{"compound": "amorphous phase of In-Ga-Zn-O with 4:1:1 cation stoichiometry", "system": "O atom (bonded to 3 In and 1 Ga; 3.84 Å from the defect) at interstitial H (charge -1; as a hydroxyl; nearest metals In at 2.6 Å, In at 2.7 Å, In at 2.7 Å, In at 2.7 Å and In at 2.7 Å)", "method": "r2SCAN meta-GGA", "remark": "such values missed their lab check; a learned potential made the glass; the structure isn't a minimum in HSE06; it may ionize in a larger cell; metals trap two of the electrons, and in HSE06 such forms are almost never as stable as charge +1", "¹⁷O quadrupolar coupling constant C_Q [MHz]": 3.42, "ηQ": 0.73}
{"compound": "Li migration along the Σ5 (210)[001] symmetric tilt grain boundary in fcc Rh", "method": "r2SCAN meta-GGA", "remark": "this method missed its lab check", "migration energy of the Li–vacancy pair on Rh sites along [001] [eV]": 1.27, "migration energy of the Li–vacancy pair on Rh sites along [1-20] [eV]": 1.62, "migration energy of the Li interstitial or interstitialcy along [001] [eV]": 1.37, "migration energy of the Li interstitial or interstitialcy along [1-20] [eV]": 1.81}
{"compound": "F-doped Σ13 (510)[001] symmetric tilt grain boundary in bcc W", "system": "one segregated atom for every 0.77 nm² of boundary", "method": "DFT (PBEsol)", "remark": "only its sign in r2SCAN was checked against measurements; the fracture surfaces are metastable", "change in Griffith work of interfacial separation per solute atom (Rice-Wang, negative if embrittling), solute kept at the site where cleavage finds it [eV]": -3.26}
{"compound": "amorphous indium zinc oxide with an atomic In:Zn ratio of 1:1", "system": "O atom (neighbours Zn at 1.92 Å (which has 4 O), Zn at 2.01 Å (4 O), In at 2.22 Å (5 O), In at 2.27 Å (6 O)), melt-quench model no. 7, without defects", "method": "r2SCAN meta-GGA", "remark": "not checked against measurements; a learned potential made the glass", "initial-state O 1s binding energy relative to the average for oxygen in the defect-free film [eV]": -0.22}
{"compound": "amorphous phase of In-Ga-Zn-O with 1:3:6 cation stoichiometry", "system": "O atom (bonded to 1 Ga and 3 Zn; 3.49 Å from the defect) at interstitial H (charge -1; as a hydroxyl; nearest metals Zn at 2.5 Å, Ga at 2.5 Å, Zn at 2.5 Å, Ga at 2.7 Å and Zn at 3.0 Å)", "method": "LAK on r2SCAN geometries", "remark": "such values missed their lab check; a learned potential made the glass; metals trap two of the electrons, and in HSE06 such forms are almost never as stable as charge +1; includes a lasting rearrangement of the glass", "¹⁷O quadrupolar coupling constant C_Q [MHz]": 3.31}
{"compound": "hydroxylated wurtzite ZnO(10-10), with 3.0 terminal OH, 3.0 bridging OH and 3.0 H2O per nm²", "system": "Al atom (in C2H6Al; bonded to 2 C, and to 2 O of the surface) of the adsorbed product of the step O-H* + AlMe3 → O-AlMe2* + CH4, coverage 0.75 per nm²", "method": "HSE06 ΔSCF on r2SCAN+rVV10 geometries", "remark": "not checked against measurements; the product may have lower forms", "ΔBE(Al 2p3/2) vs. Al bonded to 3 C in AlMe3(g) [eV]": -1.68}
{"compound": "indium antimonide", "system": "Au_i defect, at the chemical-potential limit giving the lowest formation energy, Δμ(Au) = -0.14 eV (elemental reference)", "method": "r2SCAN+rVV10 with HSE06 band edges + a hydrogenic model with r2SCAN's band mass", "remark": "an unsure finite-size correction; a lower state may be missing; not checked against measurements", "formation energy (charge 0, Fermi level at VBM) [eV]": 1.25}
{"compound": "reaction Ru(PhEt)(chd)* + O* → Ru(chd)* + cyclo[C(CH2CH3)CH(O)CHCHCHCH]* on Ru(10-11)", "system": "PhEt: ethylbenzene, chd: 1,3-cyclohexadiene", "method": "RPBE//rev-vdW-DF2", "remark": "an adsorbed state has a lower form, perhaps behind a barrier; a lower path, on which other bonds change too, may exist; only an estimate, as no saddle converged", "barrier height from the separately adsorbed reactants [eV]": 1.49}